monoclinic ordered Hf0.25Zr0.5Ti0.25N (#5); r²SCAN+SOC; DOS within ~0.4 eV of EF 0.353 states/eV per atom